Calculated properties

We ran DFT-r2SCAN on orthorhombic FeMn<sub>3</sub> (space group No. 47) and found that its bulk modulus is 83 GPa.